Simulation summary

Calculations on In8CuSc2 [No. 123] with r2SCAN yield a nearest neighbours (Cu–In) of 2.73 Å, a nearest neighbours (In–In) of 3.01 Å and a nearest neighbours (Sc–In) of 3.15 Å. Calculations on Bi2CuF12 [P-1] with r2SCAN+U+rVV10 yield a nearest neighbours (Cu–F) of 1.90 Å and a nearest neighbours (Bi–F) of 1.96 Å. Calculations on Ni6Y12Ca [No. 204] with r2SCAN yield a nearest neighbours (Ni–Ni) of 2.40 Å, a nearest neighbours (Y–Ni) of 2.65 Å and a nearest neighbours (Ca–Y) of 3.65 Å. Calculations on Cu2MgLa3 [No. 123] with r2SCAN yield a nearest neighbours (La–Cu) of 3.10 Å and a nearest neighbours (La–Mg) of 3.51 Å. Calculations on Sr3CaRu2O9 [P21/c] with r2SCAN yield a nearest neighbours (Ru–O) of 1.88 Å, a nearest neighbours (Ca–O) of 2.22 Å and a nearest neighbours (Sr–O) of 2.50 Å. With r2SCAN, we obtain for RhFeTi2 [No. 123] a nearest neighbours (Ti–Fe) of 2.58 Å and a nearest neighbours (Ti–Rh) of 2.68 Å. With r2SCAN+U, we obtain for Ni2O5S [No. 141] a nearest neighbours (S–O) of 1.48 Å and a nearest neighbours (Ni–O) of 2.01 Å. With r2SCAN+rVV10, we obtain for Ni5GeS2 [No. 139] a nearest neighbours (Ni–S) of 2.19 Å, a nearest neighbours (Ni–Ge) of 2.50 Å and a nearest neighbours (Ni–Ni) of 2.50 Å. Calculations on In3CoSc3Ge2 [No. 189] with r2SCAN yield a nearest neighbours (Co–In) of 2.65 Å, a nearest neighbours (In–Ge) of 2.71 Å and a nearest neighbours (Sc–Co) of 2.80 Å. With r2SCAN, we obtain for RhZn2 [I41/amd] a nearest neighbours (Zn–Zn) of 2.53 Å and a nearest neighbours (Rh–Zn) of 2.56 Å. With r2SCAN+U, we obtain for Ba2InUO6 [I4/m] a nearest neighbours (U–O) of 2.15 Å, a nearest neighbours (In–O) of 2.17 Å and a nearest neighbours (Ba–O) of 2.82 Å. Calculations on SnCoSc [No. 129] with r2SCAN yield a nearest neighbours (Co–Sn) of 2.63 Å and a nearest neighbours (Sc–Co) of 2.75 Å. Calculations on CaBa6 [No. 166] with r2SCAN yield a nearest neighbours (Ba–Ba) of 4.24 Å and a nearest neighbours (Ba–Ca) of 4.24 Å. With r2SCAN+U, we obtain for CaMn3C4O12 [No. 155] a nearest neighbours (C–O) of 1.28 Å, a nearest neighbours (Mn–O) of 2.14 Å and a nearest neighbours (Ca–O) of 2.42 Å. With r2SCAN, we obtain for Re3BiO12 [No. 161] a nearest neighbours (Re–O) of 1.69 Å and a nearest neighbours (Bi–O) of 2.29 Å. Calculations on Sc4SnCBi [No. 63] with r2SCAN yield a nearest neighbours (Sc–C) of 2.24 Å, a nearest neighbours (Sc–Sn) of 3.03 Å and a nearest neighbours (Sc–Bi) of 3.04 Å.